{"compound": "aqueous [NbO(H3SiO4)(OH)2(H2O)2] complex", "system": "distorted octahedral, singlet, ligand bound by 1 O, protonated at O ×3; ligand, in any protonation state: silicate", "method": "B3LYP-D4/C-PCM with no outer waters", "d(Nb–O_ligand) [Å]": 2.007, "bond length R(Nb–O_oxo) [Å]": 1.735, "min. bond length (Nb-OH) [Å]": 1.944, "longest Nb–O(hydroxo) distance [Å]": 1.966, "minimum Nb–O(H2O) bond distance [Å]": 2.292, "Nb–H2O bond length (max) [Å]": 2.448}